intermetallic Ca3IrIn3Sn2 (No. 189) by r²SCAN => electrons per atom (filled shells, Ir 5d) 8.3, band centre from the Fermi level (filled shells, Ir 5d) -1.82 eV, electrons per atom (filled shells, In 5s) 1.2, band centre from the Fermi level (filled shells, In 5s) -5.66 eV, electrons per atom (filled shells, In 5p) 2.3, band centre from the Fermi level (filled shells, In 5p) -2.88 eV
intermetallic Pt3Cu3Zn2 (No. 47) by r²SCAN => electrons per atom (filled shells, Pt 5d) 9.3, band centre from the Fermi level (filled shells, Pt 5d) -3.22 eV, electrons per atom (filled shells, Cu 3d) 9.8, band centre from the Fermi level (filled shells, Cu 3d) -2.63 eV, electrons per atom (filled shells, Zn 3d) 10, band centre from the Fermi level (filled shells, Zn 3d) -7.29 eV
strontium palladium gallium germanide Sr2Pd4Ga3Ge (No. 115) by r²SCAN => electrons per atom (filled shells, Ge 4s) 1.5, band centre from the Fermi level (filled shells, Ge 4s) -8.54 eV, electrons per atom (filled shells, Ge 4p) 2.9, band centre from the Fermi level (filled shells, Ge 4p) -2.88 eV
rubidium thallium tantalum oxide Rb2TlTaO4 (No. 82) by r²SCAN => electrons per atom (filled shells, Ta 5d) 2.6, band centre from the valence band top (filled shells, Ta 5d) -2.89 eV, electrons per atom (filled shells, O 2p) 5.0, band centre from the valence band top (filled shells, O 2p) -1.92 eV
C12H16Cl2N4O5 (No. 2) by r2SCAN+rVV10 => electrons per atom (filled shells, C 2p) 2.5, band centre from the valence band top (filled shells, C 2p) -5.39 eV, electrons per atom (filled shells, H 1s) 0.5, band centre from the valence band top (filled shells, H 1s) -6.81 eV, electrons per atom (filled shells, O 2p) 4.7, band centre from the valence band top (filled shells, O 2p) -4.04 eV
TlMgAsI6 (No. 149) by r2SCAN+rVV10 => electrons per atom (filled shells, I 5p) 5.3, band centre from the valence band top (filled shells, I 5p) -1.59 eV
SmSbTe (No. 129) by r2SCAN+rVV10 => electrons per atom (filled shells, Sm 5d) 2.1, electrons per atom (filled shells, Sb 5s) 1.7, band centre from the Fermi level (filled shells, Sb 5s) -9.16 eV, electrons per atom (filled shells, Sb 5p) 3.4, band centre from the Fermi level (filled shells, Sb 5p) -2.78 eV, electrons per atom (filled shells, Te 5s) 1.7
intermetallic Mg6PtAu (No. 166) by r²SCAN => electrons per atom (filled shells, Pt 5d) 9.5, band centre from the Fermi level (filled shells, Pt 5d) -3.35 eV, electrons per atom (filled shells, Au 5d) 9.8, band centre from the Fermi level (filled shells, Au 5d) -5.21 eV
strontium cadmium zinc oxide SrCdZnO3 (No. 11) by r²SCAN => electrons per atom (filled shells, Cd 4d) 9.9, band centre from the valence band top (filled shells, Cd 4d) -6.95 eV, electrons per atom (filled shells, Zn 3d) 9.9, band centre from the valence band top (filled shells, Zn 3d) -4.98 eV, electrons per atom (filled shells, O 2p) 5.3, band centre from the valence band top (filled shells, O 2p) -2.00 eV
intermetallic FrTlPb (No. 8) by r²SCAN => electrons per atom (filled shells, Pb 6p) 2.6, band centre from the Fermi level (filled shells, Pb 6p) -1.88 eV
C4H3AgN2O (No. 14) by r2SCAN+rVV10 => electrons per atom (filled shells, Ag 4d) 9.8, band centre from the valence band top (filled shells, Ag 4d) -2.24 eV, electrons per atom (filled shells, C 2p) 2.4, band centre from the valence band top (filled shells, C 2p) -5.86 eV, electrons per atom (filled shells, O 2p) 4.7, band centre from the valence band top (filled shells, O 2p) -3.52 eV
palladium silicide Pd4Si (No. 65) by r²SCAN => electrons per atom (filled shells, Pd 4d) 9.3, band centre from the Fermi level (filled shells, Pd 4d) -2.93 eV, electrons per atom (filled shells, Si 3p) 2.6, band centre from the Fermi level (filled shells, Si 3p) -4.55 eV
C20H34N2NiO4P2S4 (No. 2) by r2SCAN+rVV10 => electrons per atom (filled shells, S 3p) 4.6, band centre from the valence band top (filled shells, S 3p) -2.40 eV
Pd5PtZn6 (Immm) by r²SCAN => electrons per atom (filled shells, Pd 4d) 9.6, band centre from the Fermi level (filled shells, Pd 4d) -3.35 eV, electrons per atom (filled shells, Pt 5d) 9.3, band centre from the Fermi level (filled shells, Pt 5d) -3.58 eV, electrons per atom (filled shells, Zn 3d) 10, band centre from the Fermi level (filled shells, Zn 3d) -7.53 eV
SrLaMnTiO6 (No. 1) by r2SCAN+U => electrons per atom (filled shells, Ti 3d) 1.9, band centre from the valence band top (filled shells, Ti 3d) -4.24 eV, electrons per atom (filled shells, O 2p) 5.0, band centre from the valence band top (filled shells, O 2p) -3.29 eV
Mn2P5O15 (No. 13) by r2SCAN+U => electrons per atom (filled shells, Mn 3d) 4.9, band centre from the Fermi level (filled shells, Mn 3d) -3.38 eV, electrons per atom (filled shells, P 3p) 1.0, band centre from the Fermi level (filled shells, P 3p) -6.95 eV, electrons per atom (filled shells, O 2p) 4.9, band centre from the Fermi level (filled shells, O 2p) -4.51 eV
intermetallic La2MgAl (No. 123) by r²SCAN => electrons per atom (filled shells, La 5d) 2.5, band centre from the Fermi level (filled shells, La 5d) -1.49 eV, electrons per atom (filled shells, La 4f) 0.1, band centre from the Fermi level (filled shells, La 4f) -0.86 eV, electrons per atom (filled shells, Al 3p) 2.0, band centre from the Fermi level (filled shells, Al 3p) -1.51 eV
C13H7Cl3O2 (No. 2) by r2SCAN+rVV10 => electrons per atom (filled shells, Cl 3p) 5.1, band centre from the valence band top (filled shells, Cl 3p) -2.92 eV
intermetallic Sc2IrPdAl4 (No. 38) by r²SCAN => electrons per atom (filled shells, Sc 3d) 1.8, band centre from the Fermi level (filled shells, Sc 3d) -2.00 eV, electrons per atom (filled shells, Ir 5d) 8.2, band centre from the Fermi level (filled shells, Ir 5d) -3.08 eV, electrons per atom (filled shells, Pd 4d) 9.3, band centre from the Fermi level (filled shells, Pd 4d) -4.14 eV
Ta2Co3Ru (P63/mmc) by r²SCAN => electrons per atom (filled shells, Ta 5d) 4.0, band centre from the Fermi level (filled shells, Ta 5d) -2.73 eV, electrons per atom (filled shells, Co 3d) 7.8, band centre from the Fermi level (filled shells, Co 3d) -2.56 eV, electrons per atom (filled shells, Ru 4d) 7.3, band centre from the Fermi level (filled shells, Ru 4d) -3.40 eV
bismuth manganese iodide BiMn2I8 (No. 12) by r2SCAN+U+rVV10 => electrons per atom (filled shells, Bi 6s) 2.0, band centre from the valence band top (filled shells, Bi 6s) -10.31 eV, electrons per atom (filled shells, Bi 6p) 2.3, electrons per atom (filled shells, Mn 3d) 5.3, band centre from the valence band top (filled shells, Mn 3d) -3.68 eV, electrons per atom (filled shells, I 5p) 5.3
yttrium manganese rhodium germanide Y2MnRh3Ge4 (No. 115) by r²SCAN => electrons per atom (filled shells, Y 4d) 2.0, band centre from the Fermi level (filled shells, Y 4d) -2.50 eV, electrons per atom (filled shells, Mn 3d) 5.6, band centre from the Fermi level (filled shells, Mn 3d) -3.03 eV, electrons per atom (filled shells, Rh 4d) 8.4, band centre from the Fermi level (filled shells, Rh 4d) -2.86 eV
Mn4SiO4(TeO3)Cl2 (No. 11) by r2SCAN+U+rVV10 => electrons per atom (filled shells, Mn 3d) 5.2, band centre from the valence band top (filled shells, Mn 3d) -2.43 eV, electrons per atom (filled shells, Si 3p) 0.9, band centre from the valence band top (filled shells, Si 3p) -5.29 eV, electrons per atom (filled shells, O 2p) 5.2, band centre from the valence band top (filled shells, O 2p) -3.93 eV
barium yttrium cobalt oxide Ba2YCoO5 (No. 14) by r2SCAN+U => electrons per atom (filled shells, Ba 5p) 5.9, band centre from the valence band top (filled shells, Ba 5p) -11.20 eV, electrons per atom (filled shells, Y 4d) 1.3, band centre from the valence band top (filled shells, Y 4d) -2.39 eV, electrons per atom (filled shells, Co 3d) 6.9, band centre from the valence band top (filled shells, Co 3d) -4.28 eV